When In at the Σ3 (112)[11̄0] symmetric tilt grain boundary of bcc Mo (one solute atom per 0.73 nm²) is calculated with PBEsol (remark: only its sign in r2SCAN was checked against measurements), the Rice-Wang change in the work of separation per solute atom (negative if embrittling) (solute at its most stable site on either fracture surface) is -2.08 eV.
When O segregant at the N-terminated Cu(111)/TiN(111) coincidence interface (one solute atom per 0.66 nm², matched at 4:3 surface cells, rotated by 30°, TiN strained by -2.4% and -2.4%) is calculated with PBEsol (remark: the same calculation in r2SCAN missed its lab check; an idealized interface, with no sites tried inside the TiN), the Rice-Wang change in the work of separation per solute atom (negative if embrittling) (solute on the TiN fracture surface) is -0.01 eV.
When interstitial N at the coincidence interface of Si-terminated CoSi2(111) with N-terminated WC-type TaN(0001) (one solute atom per 0.86 nm², matched at 7:12 surface cells, rotated by 10.9°, TaN strained by -2.2% and -2.2%) is calculated with RPBE (remark: the same calculation in r2SCAN missed its lab check; an idealized interface, with no sites tried inside the TaN; a lower structure may exist; the clean interface may be only metastable; the conductor would break within itself first; the fracture surfaces are metastable), the Rice-Wang change in the work of separation per solute atom (negative if embrittling) (solute on the TaN fracture surface) is 0.67 eV.
When Cl at the [001] Σ13 (510) symmetric tilt grain boundary in fcc Cu (one solute atom per 0.98 nm²) is calculated with PBEsol (remark: only its sign in r2SCAN was checked against measurements), the Rice-Wang change in the work of separation per solute atom (negative if embrittling) (solute at its most stable site on either fracture surface) is -2.76 eV.
When interstitial N at the Al₃Sc(111)/Ti-terminated TiN(111) coincidence interface (one solute atom per 0.87 nm², matched at 1:4 surface cells, rotated by 0°, TiN strained by -3.4% and -3.4%) is calculated with RPBE (remark: the same calculation in r2SCAN missed its lab check; an idealized interface, with no sites tried inside the TiN; the conductor would break within itself first), the Rice-Wang change in the work of separation per solute atom (negative if embrittling) (solute on the Al3Sc fracture surface) is 0.18 eV.
When H at the Cu(111)/bcc Ta(110) coincidence interface (one solute atom per 0.78 nm², matched at 14:10 surface cells, rotated by 10.2°, Ta strained by 3.1% and -2.7%) is calculated with PBEsol (remark: the same calculation in r2SCAN missed its lab check; an idealized interface, with no sites tried inside the Ta; the conductor would break within itself first), the Rice-Wang change in the work of separation per solute atom (negative if embrittling) (solute on the Ta fracture surface) is -0.60 eV.
We ran r²SCAN on interstitial O at the (113) twin boundary in C54 TiSi2 (one solute atom per 0.72 nm², with a the shortest axis and c the longest) (remark: not checked against measurements; the fracture surfaces are metastable) and found that its Rice-Wang change in the work of separation per solute atom (negative if embrittling) (solute left where the cleavage finds it) is -1.21 eV, its change in the work of separation per area (solute left where the cleavage finds it) is -0.27 J/m² and its free-surface segregation energy from an interstitial site in bulk TiSi2 (negative if bound) (solute left where the cleavage finds it) is -3.31 eV.
We ran RPBE on C in the symmetric tilt Σ3(112)/[11̄0] GB of fcc Rh (one solute atom per 0.71 nm²) (remark: only its sign in r2SCAN was checked against measurements) and found that its Rice-Wang change in the work of separation per solute atom (negative if embrittling) (solute at its most stable site on either fracture surface) is -0.67 eV.
We ran PBEsol on Si substituting for Al at the Σ3 (112)[11̄0] symmetric tilt grain boundary in L1_2 Al₃Sc (one solute atom per 1.64 nm²) (remark: not checked against measurements; the cut leaves faces that lie above the crystal's plain ones) and found that its Rice-Wang change in the work of separation per solute atom (negative if embrittling) (solute at its most stable site on either fracture surface) is -0.19 eV.
We ran RPBE on S at the Σ7 (321)[-111] symmetric tilt grain boundary in fcc Ir (one solute atom per 0.83 nm²) (remark: only its sign in r2SCAN was checked against measurements) and found that its Rice-Wang change in the work of separation per solute atom (negative if embrittling) (solute left where the cleavage finds it) is -1.89 eV.
We ran r²SCAN on Mn_Ru at the Σ5 (310)[001] STGB of CsCl-type RuAl (one solute atom per 0.84 nm²) (remark: not checked against measurements; the host has moments that may be an artifact) and found that its Rice-Wang change in the work of separation per solute atom (negative if embrittling) (solute at its most stable site on either fracture surface) is -1.02 eV, its change in the work of separation per area (solute at its most stable site on either fracture surface) is -0.19 J/m² and its free-surface segregation energy from a substitutional site in bulk RuAl (negative if bound) (solute at its most stable site on either fracture surface) is -1.42 eV.
We ran RPBE on S substituting for Ir at the Σ3 (111)[1-10] symmetric tilt grain boundary in CsCl-type IrAl (one solute atom per 0.62 nm²) (remark: not checked against measurements; the fracture surfaces are metastable) and found that its Rice-Wang change in the work of separation per solute atom (negative if embrittling) (solute at its most stable site on either fracture surface) is -3.36 eV.
When Ru at the Mo(110)/α-quartz SiO₂(0001) coincidence interface with O-terminated SiO₂ (one solute atom per 1.19 nm², matched at 17:6 surface cells, rotated by 4.7°, SiO2 strained by -0.9% and -4.3%) is calculated with RPBE (remark: the same calculation in r2SCAN missed its lab check; an idealized interface, with no sites tried inside the SiO2; the partner has distorted; the conductor would break within itself first; the fracture surfaces are metastable; the bare oxygen-rich face may have a lower form), the Rice-Wang change in the work of separation per solute atom (negative if embrittling) (solute on the Mo fracture surface) is -1.37 eV.
We ran PBEsol on Cl replacing W at the (103)[010] STGB in C11b WSi₂ (one solute atom per 1.00 nm²) (remark: not checked against measurements; a lower, rearranged form isn't counted) and found that its Rice-Wang change in the work of separation per solute atom (negative if embrittling) (solute left where the cleavage finds it) is -5.33 eV.
We ran r²SCAN on Mn_Ni at the (101) twin boundary of MnP-type NiSi (one solute atom per 1.01 nm²) (remark: not checked against measurements; the fracture surfaces are metastable) and found that its Rice-Wang change in the work of separation per solute atom (negative if embrittling) (solute at its most stable site on either fracture surface) is -0.72 eV, its change in the work of separation per area (solute at its most stable site on either fracture surface) is -0.11 J/m² and its free-surface segregation energy from a substitutional site in bulk NiSi (negative if bound) (solute at its most stable site on either fracture surface) is -0.76 eV.
When Mo at the Σ7 (0001) twist grain boundary in hcp Ru (one solute atom per 1.33 nm²) is calculated with RPBE (remark: only its sign in r2SCAN was checked against measurements), the Rice-Wang change in the work of separation per solute atom (negative if embrittling) (solute left where the cleavage finds it) is 0.09 eV.
When Cl substituting for Al at the Σ5 (210)[001] symmetric tilt grain boundary in CsCl-type NiAl (one solute atom per 0.73 nm²) is calculated with r²SCAN (remark: not checked against measurements; a lower, rearranged form isn't counted; the host has moments that may be an artifact), the Rice-Wang change in the work of separation per solute atom (negative if embrittling) (solute at its most stable site on either fracture surface) is -3.26 eV, the change in the work of separation per area (solute at its most stable site on either fracture surface) is -0.71 J/m² and the free-surface segregation energy from a substitutional site in bulk NiAl (negative if bound) (solute at its most stable site on either fracture surface) is -5.35 eV.
When interstitial N at the (211) twin boundary in C11b MoSi2 (one solute atom per 0.85 nm²) is calculated with r²SCAN (remark: not checked against measurements), the Rice-Wang change in the work of separation per solute atom (negative if embrittling) (solute at its most stable site on either fracture surface) is -1.77 eV, the change in the work of separation per area (solute at its most stable site on either fracture surface) is -0.33 J/m² and the free-surface segregation energy from an interstitial site in bulk MoSi2 (negative if bound) (solute at its most stable site on either fracture surface) is -4.04 eV.
When Si at the coincidence-site interface formed by joining Cu(111) to Ru(0001) (one solute atom per 0.72 nm², matched at 13:12 surface cells, rotated by 16.1°, Ru strained by -2.7% and -2.7%) is calculated with RPBE (remark: the same calculation in r2SCAN missed its lab check; an idealized interface, with no sites tried inside the Ru; the conductor would break within itself first), the Rice-Wang change in the work of separation per solute atom (negative if embrittling) (solute on the Cu fracture surface) is 0.21 eV.
We ran RPBE on Al substituting for Si at the coincidence interface of C54 TiSi2(001) with Si-terminated 3C-SiC(111) (one solute atom per 0.59 nm², matched at 3:7 surface cells, rotated by 10.7°, SiC strained by 1.6% and 1%, with a the shortest axis and c the longest) (remark: the same calculation in r2SCAN missed its lab check; an idealized interface, with no sites tried inside the SiC) and found that its Rice-Wang change in the work of separation per solute atom (negative if embrittling) (solute on the TiSi2 fracture surface) is 0.34 eV.
When F at the coincidence boundary between Mo (110) and TiN (001) (one solute atom per 0.84 nm², matched at 12:10 surface cells, rotated by 26.2°, TiN strained by -1.9% and -4.1%) is calculated with RPBE (remark: the same calculation in r2SCAN missed its lab check; an idealized interface, with no sites tried inside the TiN; the fracture surfaces are metastable), the Rice-Wang change in the work of separation per solute atom (negative if embrittling) (solute on the TiN fracture surface) is -2.67 eV.
We ran RPBE on O at the Ir(111)/3C-SiC(111) coincidence interface with Si-terminated SiC (one solute atom per 0.77 nm², matched at 4:3 surface cells, rotated by 30°, SiC strained by 1.9% and 1.9%) (remark: the same calculation in r2SCAN missed its lab check; an idealized interface, with no sites tried inside the SiC; the conductor would break within itself first; includes a transfer of charge that parted faces wouldn't have) and found that its Rice-Wang change in the work of separation per solute atom (negative if embrittling) (solute on the SiC fracture surface) is -3.17 eV.
We ran RPBE on interstitial H at the coincidence interface of RuAl(110) with Ta-terminated WC-type TaN(0001) (one solute atom per 1.51 nm², matched at 6:10 surface cells, rotated by 24.7°, TaN strained by 1.6% and -0.5%) (remark: the same calculation in r2SCAN missed its lab check; an idealized interface, with no sites tried inside the TaN; the conductor would break within itself first) and found that its Rice-Wang change in the work of separation per solute atom (negative if embrittling) (solute on the TaN fracture surface) is -1.30 eV.
When S substituting for Al at the coincidence interface of RuAl(110) with Ti-terminated TiN(111) (one solute atom per 1.64 nm², matched at 13:21 surface cells, rotated by 11.3°, TiN strained by 1.7% and -1.2%) is calculated with r²SCAN (remark: this method missed its lab check; an idealized interface, with no sites tried inside the TiN; the conductor would break within itself first), the Rice-Wang change in the work of separation per solute atom (negative if embrittling) (solute on the TiN fracture surface) is -0.86 eV and the change in the work of separation per area (solute on the TiN fracture surface) is -0.08 J/m².